Crystal, Symmetry, Case, Theory, Remark, EA [eV], expt.
(010) Al2O3 surface, No. 14, slab thickness = 12.0 Å, HSE12s, -, 3.38, Al2O3 (phase not stated): electron affinity 1.35 eV
(0001) Na3ScBr6 surface, No. 163, slab thickness = 6.5 Å, HSE12, -, 2.03, -
(11-20) Mg2Cd3SeTe4 surface, No. 160, slab thickness = 4.5 Å, HSE06 hybrid DFT, -, 3.13, -
(010) Cd4ZnS4Te surface, No. 44, slab thickness = 8.3 Å, GGA-PBEsol, -, 4.20, -
(110) ordered PbS0.5Se0.5 surface, No. 141, slab thickness = 8.5 Å, LAK, -, 3.15, -
(001) Ra2PdO3 surface, No. 71, slab thickness = 20.2 Å, rMS-RPBEl, -, 1.55, -
powellite (CaMoO4), -, "(001) surface plane, slab thickness = 11.3 Å", rev-vdW-DF2, -, 4.28, -
(100) MgCd4S3Te2 surface, No. 119, slab thickness = 8.6 Å, r2SCAN+D3(BJ)-ATM, -, 3.95, -
AgInTe2, Pna21, "(010) surface, 9.1 Å film", N12-SX, -, 3.56, -
RhBr3, -, two-dimensional crystal, r2SCAN+D3(BJ)-ATM, -, 4.60, -
Sb2SSeI2, No. 6, "two-dimensional crystal, 2 monolayers", r2SCAN+D3(BJ), doubtful, 4.25, -
(11-20) La2NiZnO6 surface, No. 148, slab thickness = 8.2 Å, GGA-PBEsol, -, 5.64, -
(010) Cs2BaI4 surface, No. 12, slab thickness = 7.6 Å, HISS, -, 1.92, -
In3NAsSb, Cm, "(010) surface, 6.1 Å film", DFT-LDA, -, 4.44, -
Mg3SSe2, Cc, "(010) surface, 12.4 Å film", r2SCAN+rVV10, -, 3.02, -
CaO2, Immm, "(001) surface, 11.4 Å film", HSEsol, -, 1.01, -
MnC2O6, No. 148, "two-dimensional crystal, 1L nanosheet", PBEsol+SOC, -, 6.07, -
(100) Cs2UO4 surface, No. 139, slab thickness = 10.9 Å, PBEsol+U, -, 1.67, -
In2AlAs3, C2221, "(110) surface, 16.9 Å film", HISS, -, 3.63, -
(110) Na3LiWO5 surface, No. 2, slab thickness = 8.7 Å, N12-SX, -, 0.99, -
(100) KSnH surface, No. 40, slab thickness = 7.0 Å, sX-LDA, -, 1.75, -
(010) MgAgInSe3 surface, No. 8, slab thickness = 8.5 Å, GGA-PBEsol, -, 4.32, -
(100) Ba2InO3Cl surface, No. 129, slab thickness = 8.4 Å, r2SCAN meta-GGA, -, 2.86, -
(010) Rb4Au2O surface, No. 12, slab thickness = 10.8 Å, HSE06 hybrid DFT, -, 1.67, -